DFT results

We ran DFT (PBEsol) on In₃AlN₄ in C2/m, #12 (under uniaxial strain of +2% in the [001] direction) and found that its largest Al–ligand distance in the first coordination shell is 2.262 angstrom and its average strain perpendicular to the loading direction is -0.593 %.